DFT results

Compound, Space group, System, Theory, Remark, Net moment [μB per atom]
Cs2LiFeCl6, No. 225, -, r2SCAN, not the ground state, 0.50
Ti3PbO, No. 221, -, rVV10+SOC, -, 0.40
Mn2IrO4, Imma, Imma order with 62% unlike pairs, r2SCAN, not the ground state, 1.16
FeCo3Pd, No. 44, -, HSE06, -, 1.83
LiMnSbO, No. 51, -, PBEsol, -, 0.00
CoRu2Pd3, No. 155, -, PBEsol, -, 0.37
NpSi, No. 11, +1.5% biaxial strain parallel to (100), MS-B86bl, -, 0.00
Co2AsO6, No. 162, -, r2SCAN, -, 0.11
CoNiPd4, No. 38, at the lattice parameters of IrNiPd4, PBEsol, -, 0.70
Fe3Ir, No. 123, +2.4% biaxial strain parallel to (001), WC, -, 2.15
La3CeCu2O8, No. 38, pressure: 6 GPa, PBEsol, -, 0.00
Fe6CoMn2Ni3, No. 99, -, PBEsol, doubtful, 1.05
BaCaMn4As4, Pm, +1% biaxial strain in the (001) plane, r2SCAN, -, 0.00
Co2NiPt3, P3m1, -, MGGAC, -, 0.94
Co4PtPd2Ni3, No. 99, -, PBEsol+SOC, -, 0.98
RuAg2Cu3, No. 156, -, r2SCAN, -, 0.19